Simulation summary

r2SCAN+D4 run on Se2S2Cl2 [#15] finished: field gradient Vzz at Cl = 37.52 10²¹ V/m², asymmetry η of the gradient at Cl = 0.08, quadrupole resonance frequency of ³⁵Cl = 37.10 MHz, quadrupole coupling of ³⁵Cl = 74.13 MHz
DFT (r2SCAN) run on AuBrCl2 [C2/m] finished: field gradient Vzz at Cl = 33.64 10²¹ V/m², asymmetry η of the gradient at Cl = 0.09, quadrupole resonance frequency of ³⁵Cl = 33.27 MHz, quadrupole coupling of ³⁵Cl = 66.45 MHz
DFT (r2SCAN) run on GeH3Cl [Cmc21] finished: field gradient Vzz at Cl = 19.84 10²¹ V/m², asymmetry η of the gradient at Cl = 0.12, quadrupole resonance frequency of ³⁵Cl = 19.64 MHz, quadrupole coupling of ³⁵Cl = 39.19 MHz
r2SCAN+D4 run on TeCl3F3 [#160] finished: field gradient Vzz at Cl = 33.50 10²¹ V/m², asymmetry η of the gradient at Cl = 0.00, quadrupole resonance frequency of ³⁵Cl = 33.09 MHz, quadrupole coupling of ³⁵Cl = 66.18 MHz
r2SCAN+rVV10 run on AgBr5Cl4 [#87] finished: field gradient Vzz at Cl = 39.29 10²¹ V/m², asymmetry η of the gradient at Cl = 0.24, quadrupole resonance frequency of ³⁵Cl = 39.19 MHz, quadrupole coupling of ³⁵Cl = 77.63 MHz
r2SCAN+rVV10 run on Ag3IBr3Cl [#12] finished: field gradient Vzz at Cl = 39.09 10²¹ V/m², asymmetry η of the gradient at Cl = 0.04, quadrupole resonance frequency of ³⁵Cl = 38.62 MHz, quadrupole coupling of ³⁵Cl = 77.23 MHz
DFT (r2SCAN) run on (AsBr3)(BrCl)3 [#146] finished: field gradient Vzz at Cl = 43.25 10²¹ V/m², asymmetry η of the gradient at Cl = 0.06, quadrupole resonance frequency of ³⁵Cl = 42.74 MHz, quadrupole coupling of ³⁵Cl = 85.44 MHz
r2SCAN+rVV10 run on HgCl2 [Pnma] finished: field gradient Vzz at Cl = 23.09 10²¹ V/m², asymmetry η of the gradient at Cl = 0.04, quadrupole resonance frequency of ³⁵Cl = 22.82 MHz, quadrupole coupling of ³⁵Cl = 45.62 MHz
DFT (r2SCAN) run on IBr5Cl4 [#79] finished: field gradient Vzz at Cl = 50.28 10²¹ V/m², asymmetry η of the gradient at Cl = 0.04, quadrupole resonance frequency of ³⁵Cl = 49.67 MHz, quadrupole coupling of ³⁵Cl = 99.32 MHz
DFT (r2SCAN) run on SnCl2F2 [#64] finished: field gradient Vzz at Cl = 27.38 10²¹ V/m², asymmetry η of the gradient at Cl = 0.00, quadrupole resonance frequency of ³⁵Cl = 27.05 MHz, quadrupole coupling of ³⁵Cl = 54.10 MHz